Computed values

ScIn3O6 (Cm) by DFT (LDA) → energy of formation -2.26 eV/atom
CoCu (C2/m), (100) surface, 4.0 Å film by EAM (force field) → surface energy 1.72 J/m2